First-principles data

Task: estimate the PBE0-D3(BJ)//ωB97X-D3(BJ) result for the gas-phase ion-pair formation e⁻ + Fe(allyl) → Fe⁺ + allyl⁻ + e⁻ (remark: not checked against measurements; a ground state's spin is unsure).
Answer: thermochemical threshold energy at 0 K 8.70 eV